First-principles data

## In2BAs3 (#119), on the lattice of Ga2BAs3
GGA-PBEsol results
⟨dNN⟩: 2.286 Å
average In-site bond length (4 nearest neighbors): 2.465 Å

## zinc-blende aluminium antimonide
HSE06@PBE results
calculated electronic band gap: 1.7 eV
measured: band gap 1.6 eV (sphalerite, 298 K)